Simulation summary

1. YCo4Ga [F-43m]: PBEsol+DMFT largest paramagnetic-state d-shell local moment at long times 0.649 Bohr magnetons, maximum instantaneous local moment of a d shell 1.552 Bohr magnetons, quasiparticle mass renormalisation 2.093
2. Sc3Pd2Zn [P4/mmm]: PBEsol+DMFT largest paramagnetic-state d-shell local moment at long times 0.000 Bohr magnetons, maximum instantaneous local moment of a d shell 0.737 Bohr magnetons, quasiparticle mass renormalisation 1.004
3. LaFe2Si [C2/m]: PBEsol+DMFT largest paramagnetic-state d-shell local moment at long times 1.158 Bohr magnetons, maximum instantaneous local moment of a d shell 2.021 Bohr magnetons, quasiparticle mass renormalisation 2.817
4. RhPt2Sn [P4/mmm]: PBEsol+DMFT largest paramagnetic-state d-shell local moment at long times 0.117 Bohr magnetons, maximum instantaneous local moment of a d shell 1.202 Bohr magnetons, quasiparticle mass renormalisation 1.109